Computed values

| crystal | space group | theory | remark | ΔE_mix vs. Pa-3 PdN2 and Pa-3 PdAs2 [meV per atom] |
|---|---|---|---|---|
| As1 N1 Pd1 | P2_13 | WC | doubtful: it includes the strain energy of another functional's geometry | 150.8 |